First-principles data

GGA-PBE run on Mg6CdFeO8 [P4/mmm], (001) biaxial strain, ε = +1% finished: largest atomic spin magnetic moment = 3.552 μ_B, strain energy = 0.936 meV atom⁻¹, average in-plane stress (σxx + σyy)/2 (tensile > 0) = 2.011 GPa